Computed values

With optB88-vdW//rev-vdW-DF2, we obtain for the surface dissociation step CH3NH2* + * → CH3NH* + H* on Al/Sc-terminated Al3Sc(111) (remark: the same calculation in rev-vdW-DF2 missed its lab check) a reaction barrier measured from the adsorbed reactant of 1.16 eV and an ETS − E(gas-phase reactant) of -0.03 eV.
Calculations on the hcp Ru(0001) / C40 TaSi2(0001) junction (listed from the bottom up, matched at 3:1 surface cells, strained by up to 1%, close-packed rows parallel) with RPBE (remark: the same calculation in r2SCAN missed its lab check; an idealized interface) yield a Wad (TaSi2 on Ru) of 4.58 J m⁻².
With DFT-r2SCAN, we obtain for Hf0.5Zr0.5O2:Al,Ta (6.25 and 6.25 cat%, respectively) in the monoclinic P21/c phase (clamped to the polar phase's (001) plane at -2% biaxial strain, in its own lowest orientation, one quasi-random Hf14Zr14Al2Ta2O64 cell) (remark: not checked against measurements) a short lattice constant of the pseudocubic cell of 4.910 Å, an intermediate pseudocubic lattice parameter of 5.168 Å and a length of the longest pseudocubic cell edge of 5.351 Å.
Calculations on a shorted capacitor of wurtzite GaN (0001) between N-ended NbN(111) electrodes (8 cation planes thick, rock-salt NbN strained to fit the film, abrupt single-domain model, planes counted from the interface that the polarization points away from) with r2SCAN+rVV10 (remark: not checked against measurements) yield an out-of-plane polar displacement of cations relative to anions in cation layer 7 of 0.63 Å and an out-of-plane polar displacement of cations relative to anions in cation layer 8 of 0.63 Å.
With DFT-r2SCAN, we obtain for the Σ57 (774)[1-10] symmetric tilt grain boundary in bcc Ta a minimum Ta-Ta distance of 2.52 Å.
Calculations on Nb substituting for Ga in gallium nitride (GaN) (net spin 0 μB at charge +2 and 1 μB at charge +1) with r2SCAN + one-dimensional multiphonon theory with HSE06 coupling (remark: other routes probably dominate; such values missed their lab check badly, and real capture can be far faster) yield an electron-capture cross section of the +2 charge state at 300 K, direct multiphonon process of 4.1e-17 cm² and a direct multiphonon hole capture cross-section at 300 K, charge state +1 of 1.4e-24 cm².
Calculations on an O atom (bonded to C) of intact adsorbed CO on bare NiSi(010), in the setting Pnma, whose b is the shortest axis (coverage 0.89 per nm²) with r2SCAN ΔSCF on r2SCAN+rVV10 geometries (remark: not checked against measurements; the thin slab distorts; the surface is metastable, as it has a lower form) yield a ΔBE(O 1s) vs. O bonded to C in CO(g) (adsorbate-free surface work function Φ added) of -5.15 eV, an O 1s BE shift, initial-state part (adsorbate-free surface WF added, reference: O bonded to C in gas-phase CO) of -0.35 eV and a core-hole screening part of the O 1s CLS relative to O bonded to C in an isolated CO molecule, with the pre-adsorption surface work function added to the binding energy of -4.80 eV.
With rev-vdW-DF2//r2SCAN+rVV10, we obtain for the removal of one surface atom as RuBr4(g) on Br/Ru(0001) with 5.3 Br atoms nm⁻² adsorbed on the originally clean surface (0.76 nm² cell) (remark: not checked against measurements; an upper bound) an E_removal (easiest site found, any ligands from the surface) of 10.93 eV.
Calculations on CC(CF3)O(a) → CF3CO(a) + C(a) on the rhodium (211) surface with r2SCAN+rVV10//rev-vdW-DF2 (remark: the same calculation in rev-vdW-DF2 missed its lab check; the slab's lower magnetic state isn't used) yield a reaction barrier measured from the adsorbed reactant of 1.23 eV.
Calculations on the silicon nitride wet-etch step in which aqueous HF with H3PO4 breaks the Si-N bond of the model cluster Si(NHSiH3)2(OH)-NHSiH3 (3 further explicit waters, etchant at 1 mol/L, its parts already together, associative path) with PBE0-D3(BJ)/SMD//B3LYP-D4 (remark: this method missed its lab check) yield a Gibbs free energy of the third intermediate (adduct) relative to the separated reactants at 25 °C of -27.6 kJ/mol, a ΔG(separated reactants → adduct Int4) at 25 °C of -12.4 kJ/mol, a ΔG_TS4 relative to the sum of the isolated reactants (Si-O scission, T = 25 °C) of 34.2 kJ/mol, a Gibbs energy change from the separated reactants to the fifth intermediate (adduct) at 25 °C of -7.0 kJ/mol, a Gibbs free energy change ΔG from the free reactants to the 6th intermediate (adduct) at 25 °C of -5.9 kJ/mol and a free-energy difference at 25 °C (fifth transition state, with Si–N cleavage, minus separated reactants) of 6.4 kJ/mol.
With r2SCAN-D4//ωB97X-D3(BJ), we obtain for the gas-phase ion-pair formation e⁻ + (CH2SiH2)3 → C3H11Si3⁺ (SMILES [CH]1[SiH2]C[SiH2]C[SiH2]1) (rearranged) + H⁻ + e⁻ (parent molecule: 1,3,5-trisilacyclohexane) (remark: not checked against measurements) a thermochemical threshold at 0 K of 9.27 eV.
Calculations on the reaction Si-N + NH3 → Si-NH2 + H-N of one molecule with one Si-N bond in vitreous Si4O5N2 (at one 1.71 Å bond picked as typical, with the attacked Si bonded to 4 N, and the leaving N to 3 Si at angles of 113° and 129° to the bond) with r2SCAN on r2SCAN+rVV10 geometries (remark: not checked against measurements; a learned potential made the glass; other bonds change too) yield a pre-reactive complex energy relative to the separated reactants (free molecule and empty glass) of 1.14 eV.
With ωB97M-V//ωB97X-D3(BJ), we obtain for the gas-phase dissociation AlF2Cl → AlFCl + F (remark: not checked against measurements) a BDE(0 K) of 6.63 eV.
Calculations on the exchange reaction CrO2Cl2(g) + Al(CH3)3(g) → CrO2(CH3)Cl(g) + Al(CH3)2Cl(g) with PBE0-D3(BJ)//ωB97X-D3(BJ) (remark: not checked against measurements) yield a ΔH‡(298 K) relative to separated reactants on the singlet surface of -2.6 kJ/mol.
With PBEsol ΔSCF on r2SCAN+rVV10 geometries, we obtain for a surface Al atom (bonded to 5 O, and to O of the adsorbate; 1.9 Å below the adsorbate-free surface's top heavy atom) beside intact adsorbed MeSO3H on amorphous Al2O3 with 7.2 OH groups/nm² (coverage 0.90 per nm²) (remark: its lab check passed, but had no case like this; one small patch, and a learned potential made the glass; the surface is metastable, as it has a lower form; at best metastable, as a reacted form is lower) an Al 2p3/2 binding energy shift relative to the substrate peak of 0.87 eV.
With RPBE-D3//r2SCAN+rVV10, we obtain for H2 on α-cristobalite SiO2(101) with 4.9 single silanols per nm² (coverage 0.61 per nm², intact) (remark: the same calculation in r2SCAN+rVV10 missed its lab check) an adsorption energy, negative when adsorption is favourable of -0.08 eV.